We ran transition-state theory on optB88-vdW//r2SCAN+rVV10 (no better than guessing on published processes) on the initial uptake of Mo(C6H6)2 after the inhibitor (dimethylamino)trimethylsilane (100 Pa; a layer with a one-molecule gap in each cell wherever it stays) on W(110) (bare) against a-Si$_{3}$N$_{4}$ terminated by NH$_{2}$ at 4.3 per nm² and NH at 4.3 per nm² (under 10 Pa of precursor) (remark: r2SCAN+rVV10 missed its lab check on sticking probabilities; first steps on ideal surfaces, not a film's selectivity; one patch of a glass that a learned potential made; the limits are for a further step that takes 1 s or no time; the slab has a lower form; this approach missed its lab check on selectivity; uptake on Si3N4 may be too low; uptake on W(110) may be too high) and found that its lower limit of log10 of the uptake rate on W(110) over that on Si3N4 (150 °C) is 15.0, its lower limit of log10 of the uptake rate on W(110) over that on Si3N4 (250 °C) is 13.1, its lower limit of log10 of the uptake rate on W(110) over that on Si3N4 (350 °C) is 11.8, its upper limit of log10 of the uptake rate on W(110) over that on Si3N4 (150 °C) is 17.5, its upper limit of log10 of the uptake rate on W(110) over that on Si3N4 (250 °C) is 15.0 and its upper limit of log10 of the uptake rate on W(110) over that on Si3N4 (350 °C) is 13.3.